DFT results

A Ge-on-Al substitution in α-Al₂O₃ (#167) (+1 charge state, 1 × 10²⁰ defects per cm³, excluding scattering by free carriers, isotropic average) was studied in r2SCAN + T-matrix and Boltzmann transport (remark: this method missed its lab check on dopants that give free carriers), where its lattice thermal conductivity at 300 K (with only the defect's mass change) equals 34.1 W/(m K).

Within r²SCAN, a Ga atom (bonded to 4 O; 3.88 Å from the defect) at interstitial H (charge -1; as H on metal; nearest metals In at 1.7 Å, Ga at 2.7 Å, Zn at 3.0 Å, Zn at 3.3 Å and Ga at 3.5 Å) in reduced-density amorphous InGaZnO₄ (ρ = 5.24 g cm⁻³) (remark: not checked against measurements; a learned potential made the glass; usually not the lowest form at this charge; without the cell's charged background, about 0.2 eV higher per unit of positive charge; with the core hole its sign may differ) is found to have an initial-state Ga 1s binding-energy shift (relative to its element's mean in the defect-free film) of 0.30 eV and an initial-state Ga 1s binding-energy shift (relative to the same atom without the defect) of -0.01 eV.

The band of the antisymmetric Si-O stretch of OH bonded to Si (mixed with the bend of OH bonded to Si; motion of the slab's own bonds; one mode per cell) at the reacting site after the step O-H* + SiMe3Cl → O-SiMe3* + HCl on OH-terminated amorphous SiO₂ (4.1 OH nm⁻²) (1.5 nm² surface cell) was studied in r2SCAN+rVV10 (remark: such values missed their lab check in r2SCAN+rVV10; one small patch, and a learned potential made the glass; the product may have lower forms), where its harmonic wavenumber equals 1041 cm-1 and its harmonic wavenumber with D in place of H equals 1002 cm-1.

An O atom (in ClMoO2; bonded to Mo) of the adsorbed product of the step N-H* + MoO2Cl2 → N-MoO2Cl* + HCl on aminated (001) surface of monoclinic HfO₂ with 3.8 bridging NH₂ and 3.8 bridging OH groups per nm² (at a coverage of 0.95/nm²) was studied in r2SCAN on r2SCAN+rVV10 geometries (remark: the surface is metastable, as it has a lower form; the product may have lower forms), where its Bader charge of O (ground state) equals -0.78 e, its Bader charge of O (with the core hole, counting its charge) equals -0.51 e and its adsorbate's gain of Bader electrons with the core hole (which overstates the charge transfer) equals 0.45.

MoF6 adsorbed on clean Ru(0001) (surface cell area 1.01 nm²) was studied in r2SCAN+rVV10, where its change in the cell's dipole moment on adsorption (positive if its positive end points outward) equals -0.58 e Å, its change in work function on adsorption equals 0.99 eV, its zero-point correction to the adsorption energy equals 0.00 eV and its harmonic entropy of adsorption (250 °C, 1 bar) equals -183 J/(mol K).

Within PBE0-D3(BJ)//ωB97X-D3(BJ), the reaction RhF(OH)(g) → RhF(g) + OH(g) (remark: not checked against measurements) is found to have a bond dissociation energy at 0 K of 3.42 eV.

Within transition-state theory on rev-vdW-DF2//r2SCAN+rVV10 (no better than guessing on published processes), the initial uptake of tricarbonyl(trimethylenemethane)ruthenium after the inhibitor (dimethylamino)trimethylsilane (100 Pa; a layer with a one-molecule gap in each cell wherever it stays) on bare Ru(0001) surface relative to amorphous HfO₂ with 6.7 OH nm⁻² (10 Pa precursor partial pressure) (remark: this method missed its lab check on sticking probabilities; first steps on ideal surfaces, not a film's selectivity; one patch of a glass that a learned potential made; this approach missed its lab check on selectivity; uptake on HfO2 is rough; uptake on Ru(0001) may be too high) is found to have a log10 of the uptake rate on Ru(0001) over that on HfO2 (150 °C) of 21.5 and a log10 of the uptake rate on Ru(0001) over that on HfO2 (250 °C) of 18.3.

Within r²SCAN, an ordered alloy with B on 1 of 16 Si sites in Si (Fd-3m) (neutral Si15B cell of symmetry F-43m, in shear on (111) along [11-2], other stresses relaxed) is found to have a true shear stress (at 1.4% shear strain) of 0.73 GPa, a true shear stress (at 3.5% shear strain) of 1.75 GPa, a true shear stress (at 7% shear strain) of 3.44 GPa, a true shear stress (at 10.5% shear strain) of 5.02 GPa, a true shear stress (at 14% shear strain) of 6.45 GPa and a true shear stress (at 17.5% shear strain) of 7.69 GPa.

Within r²SCAN, C (#227) (uniaxial tension along [111] superimposed on a constant hydrostatic pressure of 8 GPa, other stress components relaxed, stress and strain relative to the hydrostatic state) is found to have a distance between the C-C neighbours that the load stretches most (at 12.5% tensile strain) of 1.774 Å, a distance between the C-C neighbours that the load stretches most (at 13.2% tensile strain) of 1.794 Å, a distance between the C-C neighbours that the load stretches most (at 13.8% tensile strain) of 1.809 Å, a distance between the C-C neighbours that the load stretches most (at 14.4% tensile strain) of 1.829 Å and a distance between the C-C neighbours that the load stretches most (at 15% tensile strain) of 1.856 Å.

Within r2SCAN+rVV10, polar orthorhombic (Pca21) Hf0.5Zr0.5O2 with La on 12.5% of the cation sites and compensating vacancies on 3.12% of the O sites (stress-free, one quasi-random Hf14Zr14La4O62 cell, single domain, axis 1 the long one and 3 along the polarization as counted from fluorite) (remark: not checked against measurements) is found to have an elastic constant C44 of 68 GPa, an elastic constant C55 of 59 GPa and an elastic constant C66 of 80 GPa.

Within r2SCAN+rVV10//rev-vdW-DF2, CH₂OH adsorbed on the Si-terminated NbSi₂(10-12) surface (remark: the same calculation in rev-vdW-DF2 missed its lab check) is found to have a formation energy (against CH4(g), H2O(g) and H2(g)) of 0.65 eV.

Within optB88-vdW//r2SCAN+rVV10, Mo(CO)6 adsorbed on a full inhibitor layer of butyl(dimethylamino)dimethylsilane (bound by SiMe2(nBu)(NMe2) → SiC8H20N* + ½ H2; 2.0 per nm²), less one molecule per cell, on bare Mo(110) (1.54 nm² cell) (remark: not checked against measurements) is found to have a molecular adsorption energy (negative if bound) of -0.64 eV.

Within ωB97M-V//ωB97X-D3(BJ), the gas-phase dissociation Hdmpd⁺ → dmpd + H⁺ (parent molecule: 2,4-dimethyl-1,3-pentadiene, dmpd: 2,4-dimethylpentadienyl radical) (remark: not checked against measurements) is found to have a dissociation energy at 0 K of 9.19 eV.

The initial uptake of Hf(NO3)4 with no inhibitor on TiN(111) bearing a full monolayer of O on the next N sites, one third of them capped with H, vs. amorphous SiO₂ at 4.1 OH/nm² (10 Pa precursor partial pressure) was studied in transition-state theory on r2SCAN+rVV10 (no better than guessing on published processes) (remark: this method missed its lab check on sticking probabilities; first steps on ideal surfaces, not a film's selectivity; one patch of a glass that a learned potential made; the slab has a lower form; this approach missed its lab check on selectivity; uptake on oxidised TiN is rough), where its log10 of the uptake rate on oxidised TiN over that on SiO2 (350 °C) equals 1.3.

the gas-phase dissociative ionization e⁻ + [AlMe2Cl]2 → AlMe2Cl⁺ + AlMe2Cl + 2 e⁻ was studied in r2SCAN-D4//ωB97X-D3(BJ) (remark: not checked against measurements), where its thermochemical threshold energy at 0 K equals 10.57 eV.

Mn in the Σ = 5 (310) symmetric tilt boundary of fcc Cu, tilt axis [001] (taking the place of copper atoms, 1.24 solute atoms per square nanometre) was studied in r²SCAN, where its shortest Mn-Cu distance equals 2.64 Å, its Bader charge of the Mn solute equals 0.84 e, its expansion normal to the boundary, relative to the clean one equals 0.03 Å and its magnetic moment of the Mn solute equals 4.18 μB.